First-principles data

Task: estimate the LDA result for a (1 0 0)-oriented surface of tetragonal Cd5Se3Te2 (No. 119) (8.8-Å-thick slab).
Answer: conduction band minimum below the vacuum level 4.40 eV

Q: What does HSE06 give for substitutional Si on the C site in hexagonal Ta3CN2 (No. 187) (12.5% Si doping)?
A: The mean density of states in a window of roughly ±0.4 eV centred on E_F is 0.323 states/eV per atom.